DFT results

Sc11VAs4P4 in P4/m | DFT-PBE | E_f: -1.16 eV per atom
TiSiC2 in P63mc | DFT-PBE | cell parameter a: 3.193 angstrom | c-axis lattice parameter: 10.72 angstrom | calculated density: 3.507 g cm⁻³ | mean nearest-neighbour distance: 1.940 angstrom
ordered W0.5Mo0.5Te2 in P21/m, +3% uniaxial strain along [100] | PBE+D3(BJ) | N(E) within ~0.4 eV of EF: 0.369 states/eV per atom | E_strained − E_unstrained: 8.954 meV atom⁻¹ | axial stress under uniaxial loading (tensile positive): 3.843 GPa
cubic ZrO2 in Fm-3m | DFT-PBE | hole effective mass mh* harmonically averaged over directions: 0.711 mₑ
ScInGaN3 in P3m1 | DFT-PBE | E_f: -0.59 eV per atom
FeCoSi4 in R-3m, -1.2% uniaxial strain along [1-100] | vdW-DF | volume per atom: 13.5 A^3/atom
ordered Cd0.4Zn0.6S0.6Se0.4 in R3m, -1.6% biaxial strain in the (0001) plane | DFT (LDA) | perpendicular strain ε⊥ along the (0001) normal: 1.213 %
iron arsenide sulfide in P21/c, -1.5% biaxial strain in the (100) plane | DFT-PBE (remark: doubtful) | electron effective mass m*: 2.36 mₑ